DFT results

We ran a mean-field microkinetic model on r2SCAN+rVV10//rev-vdW-DF2 (worse than guessing on published processes) on thermal ALD of Ru on Ru(0001) from RuF5, then AlH3(N(CH3)3) (doses: 10 Pa for 2 s then 100 Pa for 10 s, with 5 s purges) (remark: this model missed its lab check; some by-products' volatility is assumed; no growth of Ru, with solid AlF3 favoured; that may be false, as this functional puts deposition too far uphill; the co-reactant alone keeps depositing its own metal; a gap in growth may be false, as a full layer can jam in the model) and found that its net growth per cycle (GPC) of Ru at 200 °C is 0.00 atoms/nm² and its net growth per cycle (GPC) of Ru at 300 °C is 0.00 atoms/nm².

We ran a mean-field microkinetic model on rev-vdW-DF2 (worse than guessing on published processes) on thermal ALD of RuSi with [RuCl2(CO)3]2 as the first precursor and SiH3N(CH3)2 as the co-reactant on the Ru/Si-terminated (110) face of CsCl-structured RuSi (doses: 10 Pa for 2 s then 100 Pa for 10 s, with 5 s purges) (remark: this model missed its lab check; growth from the precursor alone may be false; the model has no sink for the precursor's carbon, so any that stays limits growth; some by-products' volatility is assumed; saturation is unsure, as dense layers rebuild the surface; self-limited growth, off the film's composition, with solid C favoured) and found that its net growth per cycle (GPC) of Ru at 200 °C is 11 atoms/nm² and its net growth per cycle (GPC) of Si at 200 °C is 16 atoms/nm².